At the DFT-r2SCAN level, Bi4Pd15Ca (P4/mmm, tetragonal) shows a density of states at the Fermi level of 0.43 per eV per atom. At the DFT-r2SCAN level, CuIrLa4 (P21/m, monoclinic) shows a density of states at the Fermi level of 1.14 per eV per atom. At the DFT-r2SCAN level, Zn5V (Cmmm, orthorhombic) shows a density of states at the Fermi level of 0.31 per eV per atom. At the DFT-r2SCAN level, ZnRh3Sr2 (R-3m, rhombohedral) shows a density of states at the Fermi level of 0.53 per eV per atom. At the r2SCAN+rVV10 level, Bi3Ca2 (Pnna, orthorhombic) shows a density of states at the Fermi level of 0.25 per eV per atom. According to DFT-r2SCAN, Cu4U3Ge4 (Immm, orthorhombic) has a density of states at the Fermi level of 0.45 per eV per atom. At the DFT-r2SCAN level, Zn4PdTi3 (P4/mmm, tetragonal) shows a density of states at the Fermi level of 0.39 per eV per atom. According to DFT-r2SCAN, Zn11AgLa (C2/m, monoclinic) has a density of states at the Fermi level of 0.25 per eV per atom. According to DFT-r2SCAN, NiMgP (P-62m, hexagonal) has a density of states at the Fermi level of 0.47 per eV per atom. According to DFT-r2SCAN, GaZnAu6Ba2 (R-3m, rhombohedral) has a density of states at the Fermi level of 0.38 per eV per atom. At the DFT-r2SCAN level, YScPtAg (P4mm) shows a density of states at the Fermi level of 0.76 per eV per atom. According to DFT-r2SCAN, In4Pd3RhSr2 (P-4m2, tetragonal) has a density of states at the Fermi level of 0.50 per eV per atom. At the r2SCAN+rVV10 level, Ti5InTe8 (C2/m, monoclinic) shows a density of states at the Fermi level of 0.37 per eV per atom. At the DFT-r2SCAN level, AlRhSrSi2 (I-4m2, tetragonal) shows a density of states at the Fermi level of 0.27 per eV per atom. According to DFT-r2SCAN, PdAs (Pnma, orthorhombic) has a density of states at the Fermi level of 0.45 per eV per atom. At the DFT-r2SCAN level, La2Ag4Zn5 (Fmmm) shows a density of states at the Fermi level of 0.45 per eV per atom. At the DFT-r2SCAN level, Co4Nb9Ge (I4/mcm, tetragonal) shows a density of states at the Fermi level of 0.75 per eV per atom. According to DFT-r2SCAN, Sn5Y (Pmmn, orthorhombic) has a density of states at the Fermi level of 0.45 per eV per atom. According to r2SCAN+rVV10, Mn4CrTe8 (C2/m) has a density of states at the Fermi level of 0.34 per eV per atom. At the DFT-r2SCAN level, VRh6Sn (P4/mmm) shows a density of states at the Fermi level of 0.59 per eV per atom. According to DFT-r2SCAN, MoTi3As4 (P-3m1, trigonal) has a density of states at the Fermi level of 0.52 per eV per atom. At the r2SCAN+rVV10 level, PuCuKTeS2 (P21/m, monoclinic) shows a density of states at the Fermi level of 0.40 per eV per atom. According to DFT-r2SCAN, YPdSb2 (P4/nmm) has a density of states at the Fermi level of 0.54 per eV per atom. At the DFT-r2SCAN level, Ba2Eu3Si7 (P-62m) shows a density of states at the Fermi level of 0.43 per eV per atom.